A neutral vacancy on the Y sublattice in monoclinic YScAl2N4 (P2/m) (32-atom cell) was studied in vdW-DF2 (remark: doubtful: the moment doesn't fit the electron count, so bands are partly filled on this k-mesh), where its net magnetic moment of the simulation cell (spin only) equals 2.419 μB and its largest on-site spin moment equals 0.283 μB.

Within DFT (LDA), a neutral interstitial Li atom in orthorhombic ScAuO3 (Cmmm) (30-atom cell) is found to have a net magnetic moment of the simulation cell (spin only) of 0.999 μB and a largest on-site spin moment of 0.419 μB.

Within DFT-PBEsol, a neutral vacancy on the Bi sublattice in rhombohedral Mg2AlBiO6 (R3) (40-atom cell) is found to have a net magnetic moment of the simulation cell (spin only) of 5 μB and a largest on-site spin moment of 0.607 μB.

Cs on the Rb site in tetragonal Rb2VF4 (I4/mmm) (1 in 8) was studied in vdW-DF2, where its net magnetic moment of the simulation cell (spin only) equals 0.000 μB and its largest on-site spin moment equals 2.673 μB.

Within DD-RSH-CAM, La on the vanadium site in scheelite lutetium orthovanadate (12.5% La) is found to have a net magnetic moment of the simulation cell (spin only) of 2 μB.

Within optPBE-vdW, Sn on the Nb site (site 2 of 2) in triclinic Nb2MoO8 (P1) (1 in 6) (remark: doubtful) is found to have a net magnetic moment of the simulation cell (spin only) of 0.165 μB and a largest on-site spin moment of 0.026 μB.

Within DFT-r2SCAN, a neutral vacancy on the Cd sublattice in rhombohedral K4CdBi2 (R-3m) (28-atom cell) is found to have a net magnetic moment of the simulation cell (spin only) of 0.000 μB and a largest on-site spin moment of 0.000 μB.

Si on the As site in orthorhombic Ga4NP2As (Pmm2) (1 in 4) was studied in DFT-PBEsol (remark: doubtful), where its net magnetic moment of the simulation cell (spin only) equals 0.223 μB and its largest on-site spin moment equals 0.032 μB.

Within DFT (LDA), a neutral vacancy on the Br sublattice in tetragonal CuGaBr4 (I-4) (30-atom cell) is found to have a net magnetic moment of the simulation cell (spin only) of 1 μB and a largest on-site spin moment of 0.226 μB.

A neutral Mo-on-Y antisite defect (site 1 of 2) in monoclinic Y2SiMoO8 (C2) (24-atom cell) was studied in DFT-r2SCAN, where its net magnetic moment of the simulation cell (spin only) equals 3 μB and its largest on-site spin moment equals 2.292 μB.

Within DFT-PBEsol, vanadium on the Pt site in pyrite platinum pernitride (1 in 8) (remark: doubtful: the moment doesn't fit the electron count, so bands are partly filled on this k-mesh) is found to have a net magnetic moment of the simulation cell (spin only) of 1.279 μB and a largest on-site spin moment of 1.318 μB.

Within DFT-r2SCAN, a neutral vacancy on the Ag sublattice in monoclinic K4AgAuP2 (C2/m) (32-atom cell) is found to have a net magnetic moment of the simulation cell (spin only) of 1 μB and a largest on-site spin moment of 0.222 μB.

A neutral vacancy on the H sublattice (site 3 of 3) in orthorhombic BaH4O3 (Pmc21) (32-atom cell) was studied in vdW-DF, where its net magnetic moment of the simulation cell (spin only) equals 1 μB and its largest on-site spin moment equals 0.590 μB.

Within DFT-PBEsol, a neutral vacancy on the Au sublattice in orthorhombic Fr4AuCl3 (Cmmm) (32-atom cell) is found to have a net magnetic moment of the simulation cell (spin only) of 1 μB and a largest on-site spin moment of 0.020 μB.

As on the S site (site 5 of 6) in trigonal WVS3Te (P3m1) (1 in 18) was studied in HSE12 (remark: doubtful: the run may have ended in a false, metastable or unconverged electronic or spin state), where its net magnetic moment of the simulation cell (spin only) equals 3.043 μB.

Within OFR2, Ru on the Fe site (site 2 of 2) in triclinic LiFeO3 (P1) (1 in 6) (remark: not the ground state) is found to have a net magnetic moment of the simulation cell (spin only) of 14 μB and a largest on-site spin moment of 2.082 μB.